Calculated properties

O vacancy near the interface of SiO2-on-Si(001) (structure model 2), 2.5 Å from interface 1 in a-SiO2, coordinated by 2 Si; HSE06 (remark: one site in one model); net spin moment (charge state 0) 0.00 μB; shortest distance across the vacancy, Si-Si (charge state 0) 2.53 Å
hydrogen interstitial close to the amorphous SiO2/amorphous InGaZnO4 interface, host a-InGaZnO4, depth from interface 1: 3.5 Å, bonded neighbors: 1 O at q = +1, 1 Ga at q = -1; HSE06 (remark: one site in one model; its depth differs with its charge); net spin moment (charge state -1) 0.00 μB; length of the H atom's shortest bond, to Ga (charge state -1) 1.615 Å; intrinsic atomic orbital (IAO) charge of the H atom (charge state -1) -0.21 e
C dangling bond (backed by three C, a C on a Si site of the top layer) with P in place of the C near the interface of SiO2 on the polar faces of 4H-SiC (model 4), depth 1.1 Å in the 4H-SiC, SiO2 on Si-face (0001), interface 1; HSE06 (remark: one site in one model); net spin moment (charge state 0) 0.00 μB; length of the P atom's shortest bond, to C (charge state 0) 1.889 Å; intrinsic atomic orbital (IAO) charge of the P atom (charge state 0) 0.57 e
near-interface O vacancy with 2 N substituted for 2 O beside it, for amorphous Al2O3 on amorphous InGaZnO4, at a depth of 1.5 Å in amorphous InGaZnO4 from interface 1; HSE06 (remark: one site in one model); net spin moment (charge state +1) 1 μB; largest Hirshfeld spin of one atom, on N (charge state +1) 0.79 μB
H on N's site in free-standing monolayer h-BN; HSE06 (remark: such sites, shapes and spins missed their lab check); net spin moment (charge +2) 0.0 μB; distance from the H atom to its nearest neighbour, B (charge +2) 1.49 Å; Bader charge of the H atom (charge +2) -0.56 e; net spin moment (charge +1) 1 μB; distance from the H atom to its nearest neighbour, B (charge +1) 1.22 Å; Bader charge of the H atom (charge +1) -0.62 e